1. wurtzite GaN (space group P63mc), Ca on Ga's site next to In on Ga's site, charge +1, spin 1, about Cs symmetry, nucleus: Ga with 4 N at 1.93 to 1.95 Å, 4.67 Å from the atom with the most spin, mean of 2 alike: DD-PBE0 on HSE06 geometries (remark: the isotropic part lacks core polarization) isotropic hyperfine parameter a(⁶⁹Ga) -6.88 MHz, Ga-69 dipolar hyperfine constant A_dip (A∥ = A_iso + 2A_dip) 1.66 MHz
2. β-Ga2O3 (space group C2/m), germanium–nitrogen complex (Ge(Ga)–N(O)), charge +1, spin 1/2, on the Ga site with 4 O at a mean 1.84 Å and the O site with 3 Ga at a mean 1.87 Å, about C1 symmetry, nucleus: Ga with 5 O at 1.94 to 2.09 Å and 1 N at 2.01 Å, 2.01 Å from the atom with the most spin: DFT-HSE06 (remark: the isotropic part lacks core polarization) isotropic hyperfine parameter a(⁶⁹Ga) -80.5 MHz, Ga-69 dipolar hyperfine constant A_dip (A∥ = A_iso + 2A_dip) -1.34 MHz